Computed values

According to r²SCAN ΔSCF on HSE06 geometries, a Si atom (bonded to 3 O at 1.60 to 1.65 Å and 1 Cl at 2.01 Å; bonded to the added Cl; 4.6 Å into the amorphous SiO2 from the interface at the Si face (0001) of 4H-SiC) at a Si dangling bond (backed by three O) with added Cl (charge 0; 5.0 Å into the amorphous SiO2 from the interface at the Si face (0001) of 4H-SiC) in a stack of SiO2/4H-SiC stack with (0001) and (000-1) interfaces (remark: atoms' shifts narrowly missed their lab check; one small model of the interface; the frozen core made Si's shifts 12% too large in test molecules; includes this model's interface dipole) has a Si 2p XPS chemical shift from the mean binding energy in the defect-free 4H-SiC interior of 2.56 eV.

According to RPBE + harmonic transition-state theory on rescaled r²SCAN geometries and vibrations, N migration by the interstitial mechanism in W2C in P-31m (at rest N takes a site of C and pushes that atom out, in the fastest direction, within the (001) plane, under 1 bar of N2, as if the solution stayed dilute and no compound formed) (remark: not checked against measurements; the lowest interstitial has a host atom off its site, which may take a high barrier to reach; in the undisturbed crystal it would dissolve less, bind to vacancies more strongly and perhaps move faster; one saddle of the network is mostly a move of host atoms, with an assumed prefactor; reaching this path from the most stable site may cost more) has a log10 permeability in atoms/(m·s) at 100 °C of -15.4, a log10 permeability in atoms/(m·s) at 400 °C of -0.8 and a log10 permeability in atoms/(m·s) at 800 °C of 5.9.

At the r²SCAN+rVV10 level, the reaction Si-H + H2 → Si-H + H2 of one molecule with one Si-H bond in hydrogenated amorphous silicon carbon nitride (SiCN:H) with 21 at.% H (model composition Si46N32C26H28) (at one 1.46 Å bond picked as typical, with the attacked Si bonded to 1 H and 3 N, and the leaving H to 1 Si, before the molecule comes) (remark: the glass is a bond-switching model) shows a net charge on the attacked Si by Bader partitioning of 2.98 e and a net Bader charge on the departing H of -0.67 e.

At the LAK on r²SCAN geometries level, an In atom (bonded to 6 O; 3.75 Å from the defect) at interstitial H (charge -1; as H on metal; nearest metals In at 1.9 Å, In at 2.7 Å, In at 2.9 Å, In at 3.1 Å and In at 3.2 Å) in In2O3 with an amorphous structure (remark: such values missed their lab check, which had only other elements; a learned potential made the glass; usually not the lowest form at this charge) shows an indium-115 quadrupolar coupling C_Q of 125 MHz.

At the DFT (PBEsol) level, the band of the bend of CH bonded to two C and Pt (the 6th highest in wavenumber of 7 such; 2 modes per cell) at the reacting site after the step Pt(MeCp)Me3 → Pt(MeCp)Me2* + Me* on Ru(0001) surface with a (2×2) overlayer of O in hcp hollows at 0.25 ML coverage (1.0 nm² per periodic cell) (remark: such values missed their lab check in r2SCAN+rVV10; the product may have lower forms) shows an intensity-weighted band centre (harmonic) of 868 cm^-1.

At the HSE06 on r²SCAN geometries level, a Ga atom (neighbours O at 1.87, 1.88, 1.99 and 2.00 Å; H at 1.63 Å; nearest metal Ga at 2.89 Å; 1.63 Å from the defect) at an O vacancy holding one H (charge -1; as H on metal; the missing O was bonded to 2 Ga and 1 Zn; nearest metals Zn at 1.8 Å, Ga at 1.8 Å, Ga at 2.4 Å, Ga at 3.0 Å and Ga at 3.2 Å) in a-Ga-Zn-O (cation ratio Ga:Zn = 2:1) (remark: such values missed their lab check; a learned potential made the glass; it may ionize in a larger cell; metals trap two of the electrons) shows a ⁷¹Ga NMR quadrupolar coupling parameter C_Q of -7.8 MHz and a η_Q of 0.39.

At the HSE06//r²SCAN+rVV10 level, the removal of one surface atom as GeBr(g) on asymmetric-dimer Si0.5Ge0.5(100)-p(2×2) dosed from the pristine state to 9.8 adsorbed Br per nm² (1.23 nm² slab cell) (remark: not checked against measurements; a rebuilt layer, which a real surface needn't reach; an upper bound; one random arrangement of the alloy) shows an energy cost of removal at the easiest site found, with any ligands abstracted from the surface of 4.08 eV.

According to PBEsol ΔSCF on HSE06 geometries, a Si atom (bonded to 2 Si at 2.41 to 2.47 Å and 1 Ge at 2.58 Å; 1.7 Å from the defect's centre; 0.5 Å into the Si from the interface) at a Si vacancy (charge -2; 0.7 Å into the Si0.5Ge0.5 from the interface) in a stack of pseudomorphic Si0.5Ge0.5 on Si(001) (remark: atoms' shifts narrowly missed their lab check; one small model of the interface; the frozen core made Si's shifts 12% too large in test molecules) has a Si 2p CLS vs. the same atom with the defect absent of -0.14 eV, an initial-state part of the defect-induced Si 2p BE shift (same atom, with vs. without the defect) of 0.23 eV and a ΔE_B^final(Si 2p), screening term only, vs. the same atom without the defect of -0.37 eV.

At the rev-vdW-DF2 level, Ir/Ir(100) (slab cell with a surface area of 1.19 nm²) (remark: lies above a mixture of thinner and denser layers in rev-vdW-DF2) shows a WF at 10.1 per nm² of 5.57 eV and a q_Bader per adsorbate (average, 10.1 nm⁻²) of -0.07 e.

According to HISS, a silicon vacancy close to the Si(111)/Si3N4 interface (4.6 Å past interface 1 into silicon, position bonded to 4 Si, electron chemical potential at the Si VBM, atomic chemical potential from Si) (remark: one site in one model; a nearby site is lower; a lower state of another sort isn't counted; not converged with the cell's size; not checked against measurements) has an E_f (q = -2) of 6.93 eV.

According to LAK on r²SCAN geometries, an In atom (bonded to 4 O and 1 H; to 4 O without the defect; 1.92 Å from the defect) at an O vacancy with one H 2.8 Å away (charge -1; as H on metal; the missing O was bonded to 3 Ga; the metals nearest to the vacant site are Ga at 1.5 Å, Ga at 1.7 Å, Ga at 2.2 Å, Ga at 3.2 Å and Ga at 3.3 Å) in a-In-Ga-O (cation ratio In:Ga = 1:5) (remark: such values missed their lab check, which had only other elements; a learned potential made the glass; metals trap two of the electrons, and in HSE06 such forms are almost never as stable as charge +1) has an indium-115 quadrupolar coupling C_Q of 257 MHz.

At the r²SCAN+rVV10 level, Sr adatom on a free-standing 1T-HfS2 monolayer containing a single top-layer S vacancy (adsorption from the upper side, relaxed) (remark: this method missed its lab check) shows a height relative to the layer mid-plane (negative below) of 2.84 Å.

According to RPBE ΔSCF on r²SCAN+rVV10 geometries, a C atom (in C5H7CuO2; bonded to O and 2 C, and to W of the surface) of the adsorbed product of the step Cu(acac)2 → Cu(acac)* + acac* on clean W(110) (adsorption density 0.88 nm⁻²) (remark: its lab check passed, but had no case like this; the product may have lower forms) has a C 1s binding energy (referenced to the Fermi level, calibrated to one measured line) of 284.93 eV.

According to r²SCAN+rVV10, the SnSSe/PtSe2 heterobilayer (SnSSe on top, ordered Se-Sn-S from the bottom) under interlayer sliding from AbC AbC to AbC BcA stacking (site order bottom to top, uppercase = anion, coherently strained layers) (remark: not checked against measurements) has an interlayer binding energy (in AbC BcA stacking) of 18.41 meV/Å², a sliding activation energy out of AbC BcA stacking of 23.69 meV per unit cell, a sliding barrier per area (out of AbC BcA stacking) of 1.987 meV/Å², a sliding barrier starting from the AbC AbC stacking configuration of 15.05 meV per unit cell and a peak interlayer shear stress (out of AbC BcA stacking) of 435 MPa.

At the r²SCAN ΔSCF level, an In atom (with a share of the trapped electrons; neighbours O at 2.19, 2.20, 2.26, 2.28 and 2.44 Å; nearest metal Ga at 3.07 Å; 1.91 Å from the defect) at an O vacancy (charge 0; the missing O was bonded to 2 In and 2 Ga; nearest metals Ga at 1.7 Å, In at 1.9 Å, Ga at 2.6 Å, In at 2.7 Å and Ga at 3.6 Å) in amorphous InGaZnO_x (In/Ga/Zn molar ratio 2/3/1) (remark: not checked against measurements; a learned potential made the glass) shows a ΔBE(In 3d) relative to the In mean in the defect-free film of -0.24 eV.

According to r²SCAN ΔSCF on r²SCAN+rVV10 geometries, an N atom (in a molecule with no bond to the surface; bonded to 2 H and N; accepting an H bond from O, donating an H bond to O) of intact adsorbed Me2NNH2 on low-cristobalite SiO2 (101) facet terminated by single silanols at 4.9/nm² (adsorption density 0.61 nm⁻²) (remark: its lab check passed, but had no case like this) has a N 1s binding energy (referenced to the vacuum level of the adsorbate-free surface, calibrated to one measured line) of 406.35 eV.

At the r2SCAN meta-GGA level, an O vacancy near the interface of GeO2 on Ge(001) (5.1 Å into the amorphous GeO2 from interface 2, total charge 0, reaction: Ge-Ge + a free H atom → Ge• + H-Ge, or a bridge of H) (remark: one path at one site in one model; a doubtful saddle; may include a change elsewhere in the stack; no saddle lies above both ends; not checked against measurements) shows a barrier height for the reverse reaction of 2.20 eV.

At the HSE06 ΔSCF on r²SCAN+rVV10 geometries level, an N atom (in C9H17N2Zr; bonded to 2 C and Zr) of the adsorbed product of the step O-H* + ZrCp(NMe2)3 → O-Zr(C5H5)(NMe2)2* + HNMe2 on hydroxylated monoclinic ZrO2(001) surface (7.5 bridging OH/nm²) (adsorption density 0.93 nm⁻²) (remark: its lab check passed, but had no case like this; the product may have lower forms) shows a N 1s binding energy (referenced to the vacuum level of the adsorbate-free surface, calibrated to one measured line) of 402.26 eV.

According to rev-vdW-DF2, Si_i (within the layer) in free-standing single-layer WSi2N4 (remark: the same atoms are lower as another defect; not checked against measurements) has a binding energy of the free neutral atom to the sheet (positive if bound) of -3.91 eV.

At the r2SCAN meta-GGA level, a Ga atom (bonded to 4 O at 1.83 to 1.89 Å) (the higher in coupling of 2 such) in amorphous In-Ga-Zn oxide (In:Ga:Zn = 1:3:2) (defect-free, quenched sample 8) (remark: such values missed their lab check; a learned potential made the glass) shows a ⁷¹Ga NMR quadrupolar coupling parameter C_Q of 13.3 MHz and a η_Q of 0.11.

According to one-shot HSE06 on r²SCAN+rVV10 orbitals and geometries, an isolated slab of 6 cation layers cleaved from bulk rutile TiO2 (P42/mnm) along the (110) plane (p(2×1), clean surfaces, 1 substitutional Ba at Ti sites with 1 O vacancy per 38 Å² cell, dopants in the middle of the film) (remark: not checked against measurements) has a solution energy (taking up rock-salt BaO and giving off rutile TiO2) of 1.024 eV per Ba.

At the r²SCAN with half a core hole level, the O atom (of those within 4 Å) whose 1s level changes most at an O vacancy (charge 0) in amorphous InGaZnO_x (In/Ga/Zn molar ratio 1/4/1) (remark: such values missed their lab check; a learned potential made the glass; some sites may ionize in a larger cell; some sites include a lasting rearrangement of the glass) shows a 1σ spread in the O K-edge centroid shift across 32 sites of 0.24 eV, a ΔE_centroid(O K-edge), defect minus pristine at the same atom, mean of 8 sites bonded to 3 Ga of -0.02 eV, a defect-induced shift of the O K-edge XANES centroid for the same atom (mean of the 8 sites with 1 In + 2 Ga coordination) of -0.29 eV and an average defect-induced shift in the spectral centroid of the O K edge, same atom with and without the defect, for the 3 absorbing sites bonded to 1 In, 1 Ga and 1 Zn of -0.03 eV.

At the transition-state theory on RPBE with r²SCAN+rVV10's prefactor level, Ag/Mo(110) (single adatom, 3% biaxial compression) (remark: not checked against measurements; only a scale, as the barrier is under 3 kT) shows a jump rate per path along the easiest diffusion direction at 250 °C of 4.1e+10 s⁻¹ and a jump rate per path along the easiest diffusion direction at 400 °C of 7.8e+10 s⁻¹.

According to HSE06+D3(BJ), V_O near the a-SiO2/1L-MoS2 interface (at a depth of 6.5 Å in amorphous SiO2 from interface 2, 2-fold coordinated by Si) (remark: one site in one model; one charge is only metastable; includes a wider rearrangement of the stack; this method missed its lab check; includes rebonding) has a mass-weighted displacement ΔQ between charge states +2 and 0 of 18.7 amu^½ Å.